Task: estimate the r²SCAN result for Nb$_2$RuAl$_3$ in P6$_3$/mmc.
Answer: electrons per atom (filled shells, Nb 4d) 4.3, band centre from the Fermi level (filled shells, Nb 4d) -1.77 eV, electrons per atom (filled shells, Ru 4d) 7.5, band centre from the Fermi level (filled shells, Ru 4d) -2.48 eV, electrons per atom (filled shells, Al 3p) 2.2 and band centre from the Fermi level (filled shells, Al 3p) -3.47 eV

Task: estimate the r²SCAN result for SrCu3Se3 in R-3.
Answer: electrons per atom (filled shells, Cu 3d) 9.7, band centre from the Fermi level (filled shells, Cu 3d) -2.11 eV, electrons per atom (filled shells, Se 4p) 5.0 and band centre from the Fermi level (filled shells, Se 4p) -3.31 eV

Q: What does r²SCAN give for Pr$_3$Rh$_4$Pb$_{13}$ in Pm$\bar{3}$n?
A: The electrons per atom (filled shells, Pr 5d) is 2.1, the band centre from the Fermi level (filled shells, Pr 5d) is -2.44 eV, the electrons per atom (filled shells, Rh 4d) is 8.4, the band centre from the Fermi level (filled shells, Rh 4d) is -2.52 eV, the electrons per atom (filled shells, Pb 6s) is 1.6 and the band centre from the Fermi level (filled shells, Pb 6s) is -8.71 eV.

Q: What does r²SCAN+rVV10 give for C$_9$H$_{27}$Si$_3$Sn in R32?
A: The electrons per atom (filled shells, Sn 5s) is 1.3, the band centre from the valence band top (filled shells, Sn 5s) is -6.21 eV, the electrons per atom (filled shells, Sn 5p) is 2.8, the band centre from the valence band top (filled shells, Sn 5p) is -0.95 eV, the electrons per atom (filled shells, Si 3p) is 2.1 and the electrons per atom (filled shells, C 2p) is 3.7.